cubic HgTl [Pm-3m]
functional: LDA (VWN)
computed bandgap: 0.00 eV

Hf2Ta2SSe7 [P3m1], neutral Ta interstitial, 36-atom cell, from the pure elements
functional: DFT (r2SCAN)
remark: doubtful: it includes the strain energy of another functional's geometry
formation energy: 1.20 eV

trigonal ZrTi3C2S2 [P3m1], neutral Vac_{C} defect (next to 6 Ti), 32-atom cell, from the pure elements
functional: DFT (r2SCAN)
formation energy: 3.18 eV

rhombohedral Mn3FeS6 [R-3], Ti_{Mn} defect (site 1 of 2), 1 in 9
functional: DFT-LDA
D(E) averaged from about 0.4 eV below to about 0.4 eV above E_F: 0.882 states/eV per atom
degree of spin polarisation around E_F: -36.71 %
M_tot per cell: 31.08 μ_B
largest single-site spin moment (m_max): 3.136 μ_B

tetragonal Sc4TiSb5 [I4/mmm]
functional: DFT (r2SCAN)
unit-cell parameter a: 4.115 angstrom
length of lattice vector c: 29.09 angstrom
mass density: 5.639 g cm⁻³
average nearest-neighbour interatomic distance: 2.877 angstrom
shortest nearest-neighbor distance: 2.816 angstrom

tetragonal Cr8Rh [I4/mmm]
functional: PET-OMat-S (machine-learned potential)
formation energy: 0.06 eV per atom

tetragonal Li2CdSiS4 [I-4], (100) surface, 14.0 Å film
functional: MS-PBEl
E_vac − E_VBM: 5.79 eV

Zr2Ti2As4Te3Se [C2]
functional: PET-OMAD-S (machine-learned potential)
G_VRH: 55.95 GPa
Hill-averaged Young's modulus: 135.8 GPa
largest normal-mode wavenumber at the simulation cell's Brillouin-zone center: 278.3 cm^-1
alloy formation enthalpy from the Imm2 parent compounds ZrTiAs2Te2 and ZrTiAs2Se2: 17.27 meV atom⁻¹
Poisson's ratio (Voigt–Reuss–Hill average): 0.213
longitudinal wave velocity of the polycrystalline aggregate: 4.681 km s⁻¹

matlockite-type BaFI, (100) surface, 9.2 Å film
functional: AM05
E_vac − E_VBM: 4.99 eV

orthorhombic Sc2SbSe [Pnma], (001) surface, 13.4 Å film
functional: DFT (r2SCAN)
vacuum work function: 2.38 eV

rhombohedral Ru6Pt [R-3m], (11-20) surface, 4.0 Å film
functional: DFT (PBEsol)
surface energy: 3.07 J/m^2

tetragonal Ta2RuPt [I4/mmm], (100) surface, 4.0 Å film
functional: DFT (PBEsol)
surface energy: 2.91 J/m^2

AlB2-type MnB2 [P6/mmm], Mg substituting for Mn, 1 in 8
functional: DFT (r2SCAN)
unit-cell parameter a: 3.010 angstrom
length of lattice vector c: 3.082 angstrom
average nearest-neighbor distance at the 12-coordinate dopant site: 2.332 angstrom
relative change in volume per atom: 2.297 %

rhombohedral CoAuSn6 [R-3], Ag_{Au} defect, 1 in 4
functional: optB88-vdW
remark: doubtful: it includes the strain energy of another functional's geometry
substitution energy E_sub: 0.57 eV

tetragonal Pt6CuSb [P4/mmm], Co_{Pt} defect (next to 4 Cu and 8 Pt), 1 in 24
functional: DFT (PBEsol)
substitution energy E_sub: 0.41 eV

orthorhombic Ta5Si3 [Fmmm], In_{Si} defect (10-fold site), 1 in 12
functional: DFT (r2SCAN)
substitution energy E_sub: 1.92 eV

orthorhombic TiIrGe [Pnma], (010) surface, 7.9 Å film
functional: DFT-LDA
remark: doubtful: it includes the strain energy of another functional's geometry
surface energy: 2.36 J/m^2

monoclinic Be2HgZnS4 [Cm], (010) surface, 7.3 Å film
functional: hybrid DFT (HSE06)
average nearest-neighbour interatomic distance: 2.139 angstrom
film thickness t from the outermost nuclear positions: 6.393 angstrom
shortest nearest-neighbor distance: 2.027 angstrom

monoclinic Ge2Sb4S3Te5 [Cm], Cu_{Ge} defect (site 2 of 2), 1 in 6
functional: DFT-LDA
remark: doubtful
M_tot per cell: 0.007 μ_B
largest single-site spin moment (m_max): 0.001 μ_B

orthorhombic CaY2O4 [Cmcm]
functional: MACE-MPA-0 (machine-learned potential)
V/N: 14.5 Å³ per atom

cubic ZrAu2Al [Fm-3m]
functional: optPBE-vdW
average Fermi velocity: 6.890 10⁵ m/s

orthorhombic Ca2Ga2O5 [Ima2], Cd_{Ga} defect (4-fold site), 25% Cd
functional: DFT (PBEsol)
remark: doubtful: the moment doesn't fit the electron count, so bands are partly filled on this k-mesh
computed largest energy gap near the Fermi level: 2.375 eV
computed E_gap (HOMO-LUMO): 0.000 eV

tetragonal Ag2ZnSnS4 [I-42m], Pd_{Ag} defect, 1 in 8
functional: r²SCAN+D3(BJ)-ATM
M_tot per cell: 1 μ_B
largest single-site spin moment (m_max): 0.469 μ_B

beta-Nb2C, Rh_{Nb} defect, 1 in 18
functional: r²SCAN+SOC
substitution energy E_sub: 1.10 eV

trigonal CaSnTeO6 [P312]
functional: MACE-MPA-0+D3(BJ) (machine-learned potential)
remark: without LO-TO splitting
highest optical phonon frequency at Γ: 654 cm^-1

tetragonal Dy2Pd2Cd [P4/mbm]
functional: DFT (r2SCAN)
remark: doubtful: the cell isn't fully relaxed
magnetic moment per atom: 1.94 μB/atom

tetragonal Hf2Nb2Zn [I4/mmm]
functional: DFT (PBEsol)
remark: without LO-TO splitting
highest optical phonon frequency at Γ: 225 cm^-1

hexagonal La3TiSb5 [P63/mcm], Zr_{Ti} defect, 1 in 4
functional: DFT (r2SCAN)
substitution energy E_sub: -0.57 eV

monoclinic In4TeS3 [Pm], Ge_{In} defect (site 3 of 4), 12.5% Ge
functional: DFT (r2SCAN)
computed largest energy gap near the Fermi level: 0.201 eV
computed E_gap (HOMO-LUMO): 0.000 eV

TiMo2NbS8 [Imm2], neutral S vacancy (site 3 of 4), 24-atom cell, from the pure elements
functional: r²SCAN+D3(BJ)
formation energy: 3.64 eV

triclinic Cd2ZnTe3 [P1], Al_{Zn} defect (site 2 of 2), 1 in 4
functional: TM
remark: doubtful: it includes the strain energy of another functional's geometry
substitution energy E_sub: 1.02 eV

double perovskite Ba2CaReO6 [Fm-3m], La_{Ba} defect, 1 in 8
functional: r²SCAN+SOC
D(E) averaged from about 0.4 eV below to about 0.4 eV above E_F: 0.460 states/eV per atom